DFT results

Task: estimate the r2SCAN result for one Cl atom replacing one O atom in a-InGaZnO4 at a reduced density of 4.75 g/cm³ (at an O site originally bonded to Zn at 2.06 Å, In at 2.07 Å, In at 2.09 Å, Fermi level at the conduction band minimum, against ½Cl2 and ½O2) (remark: a learned potential made the glass; not checked against measurements; one site in one model; includes a lasting rearrangement of the glass).
Answer: formation energy in charge state +1 0.40 eV

Task: estimate the optB88-vdW//rev-vdW-DF2 result for adsorbed SiF2CH3 on Si/Ti-terminated Ti5Si3(0001) (remark: the same calculation in rev-vdW-DF2 missed its lab check; the program warned about an electronic state).
Answer: ΔEf [CH4(g)/SiH4(g)/HF(g)/H2(g) reference] -4.24 eV

Q: What does HISS give for an O vacancy near the amorphous SiO2/β-Ga2O3(-201) interface (1.2 Å into the β-Ga2O3 from interface 2, at a site bonded to 3 Ga + 1 Si, Fermi level at the VBM of β-Ga2O3, against O2 molecules) (remark: one site in one model; not converged with the cell's size; not checked against measurements)?
A: The defect formation energy in charge state +2 is -1.80 eV.

Task: estimate the optB88-vdW//rev-vdW-DF2 result for CCCHCC on Al/Co-terminated CoAl(110) with 4.4 preadsorbed O atoms/nm² (0.91 nm² cell) (remark: the same calculation in rev-vdW-DF2 missed its lab check on clean surfaces; the layer rearranges into a lower form than its reference).
Answer: E_f (vs. CH4(g), H2(g)) 7.00 eV and change in E_ads with respect to the pristine surface (positive = less strongly bound) -0.04 eV

Q: What does rev-vdW-DF2 give for H adatom on Ru(0001) with 3.1 Me-amd per nm² preadsorbed (1.59 nm² cell, Me-amd: N,N'-dimethylacetamidinate) (remark: this method missed its lab check on clean surfaces)?
A: The ΔEf (vs. H2(g)) is -0.58 eV.

Q: What does HISS give for H_i point defect near the interface of a-La2O3 on a-SiO2 (4.2 Å into the amorphous SiO2 from interface 1, bonded to 1 O at charge +1, bonded to 1 Si at charge -1, Fermi level at the VBM of amorphous La2O3, against H2 molecules) (remark: one site in one model; not checked against measurements)?
A: The defect formation energy in charge state 0 is 2.26 eV.

Q: What does r2SCAN give for Hf-site In near the a-HfO2/a-In2O3 interface (5.4 Å into the amorphous HfO2 from interface 1, at a site bonded to 7 O, Fermi level at the VBM of amorphous In2O3, against tetragonal In and hcp Hf) (remark: one site in one model; not checked against measurements)?
A: The defect formation energy in charge state -1 is 7.95 eV.

Task: estimate the HISS result for an H interstitial near where HfO2 meets the (110) face of GaAs (1.7 Å into the amorphous HfO2 from interface 2, the lower (110) face of GaAs against HfO2, bonded to 1 O at charge +1, bonded to 1 Ga + 1 Hf at charge -1, Fermi level at the VBM of GaAs, against H2 molecules) (remark: one site in one model; not checked against measurements).
Answer: defect formation energy in charge state +1 -0.81 eV

Task: estimate the r2SCAN+rVV10//rev-vdW-DF2 result for adsorbed CH3CO on the Al/Cu-terminated (001) facet of the η2 phase of CuAl (lattice parameters a > c > b) (remark: the same calculation in rev-vdW-DF2 missed its lab check).
Answer: reaction energy to form it from the gases CH4, H2O and H2 1.56 eV

Task: estimate the r2SCAN result for a Si vacancy near the interface of Al2O3 on 4H-SiC(0001) (4.0 Å into the 4H-SiC from interface 2, the C face, (000-1), of 4H-SiC against Al2O3, at a site bonded to 4 C, Fermi level at the VBM of 4H-SiC, against Si) (remark: one site in one model; involves a charge that breaks a bond of the interface's own; a broken-symmetry spin state; not checked against measurements).
Answer: defect formation energy in charge state -1 8.03 eV

Task: estimate the HSE06 (relaxed in HSE06) result for F on O's site in amorphous In-Ga oxide (In:Ga = 1:2) (at an O site originally bonded to Ga at 1.87 Å, Ga at 1.88 Å, Ga at 2.04 Å, Fermi level at the conduction band minimum, against ½F2 and ½O2) (remark: a learned potential made the glass; not checked against measurements; one site in one model; includes a lasting rearrangement of the glass).
Answer: formation energy in charge state +1 -0.14 eV

Q: What does r2SCAN+rVV10//rev-vdW-DF2 give for adsorbed CHCHCC on Al/Ru-terminated RuAl(110) (remark: the same calculation in rev-vdW-DF2 missed its lab check; the slab's lower magnetic state isn't used)?
A: The E_f (vs. CH4(g), H2(g)) is 4.90 eV.